First-principles data

| formula | symmetry | system | method | remark | result |
|---|---|---|---|---|---|
| NaCl-type YH | Fm-3m, no. 225 | - | r2SCAN meta-GGA | - | ρ 4.94 g/cm^3; cohesive energy E<sub>c</sub> 3.60 eV/atom; DOS at the Fermi level 0.641 per eV per atom |
| hexagonal NaNbTe₂ | P6₃/mmc, no. 194 | (0001) surface plane | r2SCAN meta-GGA | may be polar | surface formation energy 0.8 J m⁻² |